Simulation summary

| Crystal | System | Method | Remark | Result |
|---|---|---|---|---|
| α-cristobalite SiO2(101) with a single-silanol density of 4.9 nm⁻² | band of the symmetric N-C stretch of CH3 bonded to N (3 modes per cell) at the reacting site after the step Mg-O-H* + Hf(NMe2)4 → Mg-O-Hf(NMe2)3* + HNMe2 (earlier: MgCp2 binds at O-H and loses Cp as CpH, then H2O replaces the grafted group's Cp with OH, releasing CpH), lateral cell size 1.6 nm² | rev-vdW-DF2 | such values missed their lab check in r2SCAN+rVV10; the product may have lower forms | intensity-weighted mean harmonic frequency 936 1/cm |
| Ru(0001) with hcp-site O at one-quarter-monolayer coverage in a (2×2) arrangement | band of the torsion of CH3 bonded to three Ru (one mode per cell) at the reacting site after the step AlMe3 → AlMe2* + Me*, lateral cell size 1.0 nm² | rev-vdW-DF2 | such values missed their lab check in r2SCAN+rVV10; the product may have lower forms | harmonic normal-mode frequency 343 1/cm |